DFT results

compound	symmetry	system	method	remark	C_Q(⁴⁷Ti) [MHz]
rutile TiO2	P42/mnm	F on O's site next to F on O's site, charge 0, spin 1, about C2 symmetry, nucleus: Ti with 6 O at 1.87 to 2.03 Å, 2.87 Å from the atom with the most spin, mean of 2 alike	PBEsol on HSE06 geometries	not checked against measurements	22.3